Simulation summary

Formula  Symmetry  Case  Theory  Remark  Result
the gas-phase dissociative electron attachment e⁻ + GeCl3(NCO) → GeCl2(NCO)⁻ + Cl  -  -  ωB97M-V//ωB97X-D3(BJ)  not checked against measurements  0 K thermochemical threshold energy -0.07 eV
Al3Sc (scandium trialuminide)  Pm-3m  Ni replacing Sc at the coherent twin interface with (111) twin plane, twin and matrix are mirror images  r2SCAN (VASP)  -  Bader charge on Ni at the site closest to the fault plane -2.0 e; distance from Ni on the site closest to the fault plane to its nearest Al neighbor 2.316 Å; off-site shift Δr(Ni) at the site closest to the fault 0.82 Å; Bader charge of Ni far from the fault -2.0 e; shortest Ni–Al bond length far from the fault 2.416 Å; off-center displacement of Ni far from the fault 0.75 Å
pristine Cu(111)  -  Hf(NO3)4 adsorbed on a full inhibitor layer of aniline (bound by aniline → C6H6N* + ½ H2; 5.4 per nm²), 1.48 nm² supercell, gas pressure 10 Pa  transition-state theory on rev-vdW-DF2//r2SCAN+rVV10  not checked against measurements; with estimated vibrations  common logarithm of the fraction of sites occupied by the intact molecule at equilibrium at 250 °C, disregarding reactions -10.2
outward diffusion of O at the Ru/Si-terminated CsCl-type RuSi(110) surface  -  oxygen at 1.4 atoms/nm², resurfacing from the most favorable site at most 2.15 Å deep to the most favorable surface site  RPBE + harmonic transition-state theory on rescaled rev-vdW-DF2 geometries and vibrations  not checked against measurements  log10 of the rate coefficient in 1/s at 200 °C 12.0; log10 of the rate coefficient in 1/s at 300 °C 12.2; log10 of the rate coefficient in 1/s at 400 °C 12.3